First-principles data

r2SCAN+D3(BJ) gives S7TeW3Zr (space group P3m1) a theoretical density of 6.960 g/cm^3, a mean nearest-neighbour (NN) spacing of 2.474 Å, a cell length a of 3.302 Å, a lattice constant c of 25.14 Å and an average nearest-neighbor distance at the 6-coordinate Zr site of 2.512 Å.

r²SCAN predicts that Ag2AlAu (space group P4/mmm) has a theoretical density of 10.88 g/cm^3, a mean nearest-neighbour (NN) spacing of 2.806 Å, a cell length a of 2.906 Å, a lattice constant c of 7.947 Å and an average nearest-neighbor distance at the 13-coordinate Ag site of 2.941 Å.

r²SCAN predicts that In4SbAs3Si4S4 (space group R3m) has a theoretical density of 4.339 g/cm^3, a mean nearest-neighbour (NN) spacing of 2.503 Å, a cell length a of 8.910 Å, a lattice constant c of 17.47 Å and an average nearest-neighbor distance at the 4-coordinate Si site of 2.550 Å.

r²SCAN predicts that ordered cubic perovskite lead indium niobate has a theoretical density of 8.618 g/cm^3, a mean nearest-neighbour (NN) spacing of 2.177 Å, a cell length a of 8.210 Å and an average nearest-neighbor distance at the 6-coordinate In site of 2.128 Å.

r2SCAN+D3(BJ) gives C7H7ClN2O (space group P-1) a theoretical density of 1.607 g/cm^3, a mean nearest-neighbour (NN) spacing of 1.174 Å, a cell length a of 6.998 Å, a lattice constant b of 7.573 Å, a lattice constant c of 8.173 Å and an average first-shell bond length around the Cl site of 2.018 Å.

r2SCAN+D3(BJ) gives ordered NiTe0.5Se1.5 (space group C2/m) a theoretical density of 7.038 g/cm^3, a mean nearest-neighbour (NN) spacing of 2.411 Å, a cell length a of 10.03 Å, a lattice constant b of 7.226 Å, a lattice constant c of 8.009 Å and a lattice angle β of the conventional cell of 128.4 deg.

PBEsol gives Mn5Zn (space group Cmmm) a theoretical density of 8.515 g/cm^3, a mean nearest-neighbour (NN) spacing of 2.362 Å, a cell length a of 3.825 Å, a lattice constant b of 9.068 Å, a lattice constant c of 3.824 Å and an average nearest-neighbor distance at the 14-coordinate Zn site of 2.622 Å.

r²SCAN predicts that Bi2S7Sr2 (space group Imma) has a theoretical density of 4.655 g/cm^3, a mean nearest-neighbour (NN) spacing of 2.705 Å, a cell length a of 10.27 Å, a lattice constant b of 10.85 Å, a lattice constant c of 10.47 Å and an average first-shell bond length around the S site of 2.624 Å.

PBEsol gives CrIr2Mn (space group P2/m) a theoretical density of 16.40 g/cm^3, a mean nearest-neighbour (NN) spacing of 2.528 Å, a cell length a of 4.554 Å, a lattice constant b of 2.641 Å, a lattice constant c of 8.274 Å and a lattice angle β of the conventional cell of 90.01 deg.

PBEsol gives Ti2WP2 (space group P4/mbm) a theoretical density of 8.240 g/cm^3, a mean nearest-neighbour (NN) spacing of 2.469 Å, a cell length a of 6.363 Å, a lattice constant c of 3.399 Å and an average first-shell bond length around the P site of 2.462 Å.

PBEsol predicts that CuFe2Si (space group Fm-3m) has a theoretical density of 7.912 g/cm^3, a mean nearest-neighbour (NN) spacing of 2.402 Å, a cell length a of 5.547 Å and an average nearest-neighbor distance at the 8-coordinate Cu site of 2.402 Å.

HSE06 gives ordered Cs0.5Rb0.5CdSb0.5As0.5 (space group Amm2) a theoretical density of 5.233 g/cm^3, a mean nearest-neighbour (NN) spacing of 3.108 Å, a cell length a of 9.572 Å, a lattice constant b of 9.574 Å and a lattice constant c of 17.73 Å.

r²SCAN predicts that Si8TaW3 (space group Cmmm) has a theoretical density of 9.681 g/cm^3, a mean nearest-neighbour (NN) spacing of 2.615 Å, a cell length a of 6.452 Å, a lattice constant b of 15.78 Å, a lattice constant c of 3.226 Å and an average nearest-neighbor distance at the 10-coordinate Ta site of 2.649 Å.

r²SCAN gives AlNiPdZr (space group P-6m2) a theoretical density of 7.430 g/cm^3, a mean nearest-neighbour (NN) spacing of 2.574 Å, a cell length a of 4.175 Å, a lattice constant c of 8.391 Å and an average first-shell bond length around the Zr site of 2.872 Å.

r²SCAN gives NScSn (space group P-6m2) a theoretical density of 5.620 g/cm^3, a mean nearest-neighbour (NN) spacing of 2.401 Å, a cell length a of 3.348 Å, a lattice constant c of 10.82 Å and an average first-shell bond length around the Sn site of 3.121 Å.

r²SCAN predicts that CuGeO5Sn (space group C2/c) has a theoretical density of 5.815 g/cm^3, a mean nearest-neighbour (NN) spacing of 1.829 Å, a cell length a of 6.075 Å, a lattice constant b of 9.121 Å, a lattice constant c of 7.459 Å and a lattice angle β of the conventional cell of 112.3 deg.

r²SCAN gives TiSi (titanium monosilicide) (space group P4/mmm) a theoretical density of 4.409 g/cm^3, a mean nearest-neighbour (NN) spacing of 2.718 Å, a cell length a of 2.739 Å, a lattice constant c of 3.812 Å and an average nearest-neighbor distance at the 12-coordinate Si site of 2.725 Å. Measurements on TiSi (orthorhombic, Pnma) find a density of 4.34 g/cm³ (printed as specific gravity).

r²SCAN predicts that VCo3Se6 (space group R-3) has a theoretical density of 6.518 g/cm^3, a mean nearest-neighbour (NN) spacing of 2.401 Å, a cell length a of 6.161 Å, a lattice constant c of 16.31 Å and an average nearest-neighbor distance at the 6-coordinate Co site of 2.394 Å.

r²SCAN predicts that C3NbV2W (space group R3m) has a theoretical density of 9.136 g/cm^3, a mean nearest-neighbour (NN) spacing of 2.084 Å, a cell length a of 2.989 Å, a lattice constant c of 29.22 Å and an average nearest-neighbor distance at the 3-coordinate W site of 2.093 Å.

r²SCAN predicts that C4Ge4Si6SnTa (space group Amm2) has a theoretical density of 5.284 g/cm^3, a mean nearest-neighbour (NN) spacing of 2.056 Å, a cell length a of 6.458 Å, a lattice constant b of 7.584 Å, a lattice constant c of 10.35 Å and an average nearest-neighbor distance at the 4-coordinate Ta site of 2.468 Å.

r²SCAN gives Ni2Pt5RuTi2 (space group P4/mmm) a theoretical density of 15.08 g/cm^3, a mean nearest-neighbour (NN) spacing of 2.675 Å, a cell length a of 2.759 Å, a lattice constant c of 18.66 Å and an average first-shell bond length around the Pt site of 2.803 Å.

r²SCAN predicts that ordered Ta0.5Nb1.5AsN (space group Cm) has a theoretical density of 9.401 g/cm^3, a mean nearest-neighbour (NN) spacing of 2.346 Å, a cell length a of 11.41 Å, a lattice constant b of 3.123 Å, a lattice constant c of 6.563 Å and a lattice angle β of the conventional cell of 105.5 deg.

r²SCAN predicts that AgCd2Mg4Rh (space group R-3m) has a theoretical density of 6.123 g/cm^3, a mean nearest-neighbour (NN) spacing of 2.787 Å, a cell length a of 4.668 Å, a lattice constant c of 22.98 Å and an average nearest-neighbor distance at the 14-coordinate Cd site of 3.053 Å.

r²SCAN gives Ag5AsGa (space group P4/mmm) a theoretical density of 8.798 g/cm^3, a mean nearest-neighbour (NN) spacing of 2.736 Å, a cell length a of 4.329 Å, a lattice constant c of 6.889 Å and an average first-shell bond length around the Ag site of 2.903 Å.

r²SCAN predicts that Ir4NiPt (space group Pm) has a theoretical density of 20.26 g/cm^3, a mean nearest-neighbour (NN) spacing of 2.670 Å, a cell length a of 5.432 Å, a lattice constant b of 4.389 Å, a lattice constant c of 7.156 Å and a lattice angle β of the conventional cell of 100.7 deg.

PBEsol predicts that ordered PbSe0.75Te0.25 (space group Cmmm) has a theoretical density of 8.352 g/cm^3 and a mean nearest-neighbour (NN) spacing of 3.062 Å.

PBEsol predicts that Ge4NiOsY2 (space group Amm2) has a theoretical density of 8.177 g/cm^3, a mean nearest-neighbour (NN) spacing of 2.523 Å, a cell length a of 4.233 Å, a lattice constant b of 4.091 Å, a lattice constant c of 16.82 Å and an average nearest-neighbor distance at the 5-coordinate Os site of 2.447 Å.

HSE06+D3 predicts that C6H7NTe3 (space group P21/m) has a theoretical density of 3.001 g/cm^3, a mean nearest-neighbour (NN) spacing of 1.317 Å, a cell length a of 7.200 Å, a lattice constant b of 7.389 Å, a lattice constant c of 9.918 Å and a lattice angle β of the conventional cell of 93.42 deg.

r2SCAN+D3(BJ) gives C10H8As3O6Ta (space group C2) a theoretical density of 2.793 g/cm^3, a mean nearest-neighbour (NN) spacing of 1.298 Å, a cell length a of 10.05 Å, a lattice constant b of 14.65 Å, a lattice constant c of 6.529 Å and a lattice angle β of the conventional cell of 128.9 deg.

PBEsol predicts that YB2C (space group Pmma) has a theoretical density of 4.664 g/cm^3, a mean nearest-neighbour (NN) spacing of 1.731 Å, a cell length a of 6.067 Å, a lattice constant b of 3.492 Å, a lattice constant c of 4.119 Å and an average nearest-neighbor distance at the 16-coordinate Y site of 2.740 Å.

PBEsol predicts that U2Zr (space group P6/mmm) has a theoretical density of 15.94 g/cm^3, a mean nearest-neighbour (NN) spacing of 2.834 Å, a cell length a of 4.868 Å, a lattice constant c of 2.881 Å and an average nearest-neighbor distance at the 14-coordinate Zr site of 3.118 Å.

r²SCAN predicts that TaIr3O8 (space group R-3) has a theoretical density of 12.29 g/cm^3, a mean nearest-neighbour (NN) spacing of 2.008 Å, a cell length a of 6.956 Å, a lattice constant c of 8.566 Å and an average nearest-neighbor distance at the 6-coordinate Ir site of 2.017 Å.